K2GeBr4 (No. 12), cell parameters taken from K2SnBr4
functional: DFT (PBEsol)
calculated min. direct gap: 2.401 eV

SrSbBiO6 (No. 149), uniaxial [11-20] strain of +3%
functional: DFT (LDA)
calculated min. direct gap: 1.841 eV

RbIBr2 (P63/mmc), on the lattice of KIBr2
functional: DD-RSH-CAM
calculated min. direct gap: 4.582 eV

MgCdZnTe3 (magnesium cadmium zinc telluride) (No. 8)
functional: DFT (r2SCAN)
calculated min. direct gap: 1.876 eV

LuInB2O6 (No. 148)
functional: mBJ
calculated min. direct gap: 6.266 eV

Ca2HgF6 (calcium mercury fluoride) (No. 71), -1.2% (001) biaxial strain
functional: hybrid DFT (HSE06)
calculated min. direct gap: 5.042 eV

K2Li2TiSe4 (C222), +2.25% shear strain between [100] and [001]
functional: vdW-DF
calculated min. direct gap: 1.718 eV

In4S2Te3Se (No. 1), +2% (010) biaxial strain
functional: hybrid DFT (HSE06)
calculated min. direct gap: 1.907 eV
strain energy E_s: 2.458 meV/atom
mean in-plane stress (negative in compression): 0.570 GPa

PbB2SnO6 (No. 148), uniaxial [0001] strain of +3%
functional: hybrid DFT (HSE06)
calculated min. direct gap: 5.636 eV

ordered Ge0.25Sn0.75O2 (No. 47), cell parameters taken from HfSn3O8
functional: LMBJ
calculated min. direct gap: 2.159 eV

AlBAs2 (No. 115), uniaxial [001] strain of -1.6%
functional: rMGGAC
calculated min. direct gap: 1.385 eV

InGa3SbAs3 (No. 38), under 2 GPa pressure
functional: M06
calculated min. direct gap: 1.278 eV

InGaPSb (No. 25), uniaxial [100] strain of +1.5%
functional: hybrid DFT (HSE06)
calculated min. direct gap: 0.618 eV
strain energy E_s: 1.611 meV/atom
tension-positive uniaxial stress: 1.267 GPa

strontium hexafluoroplumbate(IV) (No. 166)
functional: hybrid DFT (HSE06)
calculated min. direct gap: 5.241 eV

NaLiS (sodium lithium sulfide) (No. 129)
functional: hybrid DFT (HSE06)
calculated min. direct gap: 4.214 eV

ordered Ge0.25Sn0.75O (No. 38)
functional: hybrid DFT (HSE06)
calculated min. direct gap: 2.352 eV